Calculated properties

1. Mg2B3C in P-6m2: r²SCAN, from the optical spectrum Drude plasma frequency 5.82 eV
2. Pd3Pb2Se2 in R-3m: r²SCAN+rVV10, from the optical spectrum Drude plasma frequency 2.21 eV
3. cubic lithium nickel antimonide (LiNiSb) in F$\bar{4}$3m: r²SCAN, from the optical spectrum Drude plasma frequency 6.79 eV
4. cubic CaMgIn$_6$ intermetallic in Fm$\bar{3}$m, wavelength: 532, thickness: 10: PBEsol, from the optical spectrum Drude plasma frequency 7.53 eV